{"formula": "NaF(100) covered by rock-salt NbN(100), coincidence cell 2", "xc": "r2SCAN+rVV10", "shortest distance across [Å]": 2.34, "interface dipole [eV]": 1.12}
{"formula": "TiSi(001) covered by Os(0001)", "xc": "r2SCAN+rVV10", "work of separation [J/m²]": 4.36, "shortest distance across [Å]": 2.35, "contact potential [eV]": 1.42}
{"formula": "LiRhO2(0001) covered by KCl(100)", "xc": "r2SCAN+rVV10", "work of separation [J/m²]": 0.517, "shortest distance across [Å]": 2.27, "interface dipole [eV]": 1.07}
{"formula": "TiGe2 deposited on InP(001)", "xc": "r2SCAN with HSE06 band edges", "remark": "this method failed a lab check: a barrier's change between two contacts on one III–V crystal; this method failed a lab check: a barrier's change between two nitrides or other such compounds on Si or Ge", "electron barrier [eV]": 0.314, "hole barrier [eV]": 1.02}
{"formula": "cubic CdS(110)/Cu2O(110)", "xc": "r2SCAN+rVV10 with HSE06 band edges", "valence offset (film less substrate) [eV]": -0.819, "conduction offset (film less substrate) [eV]": -0.661}
{"formula": "Fm-3m LiBr(100) on Pnma Sr2Sn(001)", "xc": "r2SCAN+rVV10 with HSE06 band edges", "valence offset (film less substrate) [eV]": -4.82, "conduction offset (film less substrate) [eV]": 0.790}
{"formula": "Pd(111) bonded to SiO2(0001) (quartz type)", "xc": "r2SCAN+rVV10", "spacing [Å]": 2.92}
{"formula": "Pnma Nb2C(100) on R-3 BaSnF6(11-20), fit 2", "xc": "r2SCAN+rVV10", "shortest distance across [Å]": 2.02, "interface dipole [eV]": -0.989}
{"formula": "Fm-3m ZrO2(111) on R-3m NaRhO2(0001)", "xc": "r2SCAN+rVV10", "work of separation [J/m²]": 0.558, "shortest distance across [Å]": 2.36, "interface dipole [eV]": 1.37}
{"formula": "zinc-blende BN(110)/Cu3TaS4(110)", "xc": "r2SCAN+rVV10 with HSE06 band edges", "valence offset (film less substrate) [eV]": -1.68, "conduction offset (film less substrate) [eV]": 1.26}
{"formula": "NiAl(110)/Sc2O3(110)", "xc": "r2SCAN+rVV10 with HSE06 band edges", "remark": "this method failed a lab check: a barrier's change between two metals on one substrate", "electron barrier [eV]": 1.81, "hole barrier [eV]": 3.88}
{"formula": "Fm-3m NaCl(100) on Cmce Ba2PdF6(100)", "xc": "r2SCAN+rVV10", "work of separation [J/m²]": 0.636, "shortest distance across [Å]": 2.16, "interface dipole [eV]": -0.245}
{"formula": "rhombohedral Al2O3(0001) covered by TiSe2(0001)", "xc": "r2SCAN+rVV10", "shortest distance across [Å]": 2.73, "interface dipole [eV]": -0.255}
{"formula": "CaO(100) covered by Hf3Si2(110), coincidence cell 2", "xc": "r2SCAN+rVV10", "shortest distance across [Å]": 1.84, "interface dipole [eV]": 3.42}
{"formula": "Fm-3m CeO2(111) on P-3m1 Nd2O2Se(0001)", "xc": "r2SCAN+rVV10 with HSE06 band edges", "remark": "4f levels left out", "valence offset (film less substrate) [eV]": -1.49, "conduction offset (film less substrate) [eV]": -0.990}
{"formula": "Fm-3m PbF2(111) on P63/mmc LaSeF(0001)", "xc": "r2SCAN+rVV10", "work of separation [J/m²]": 1.25, "shortest distance across [Å]": 2.61, "interface dipole [eV]": -1.75}